First-principles data

the Wannier-Mott model (on r2SCAN's masses and permittivity) gives monoclinic RbAg3Te2 (space group C2/m) a Wannier exciton Bohr radius aX of 36.8 Å and an exciton binding energy in the hydrogenic Wannier model of 0.026 eV.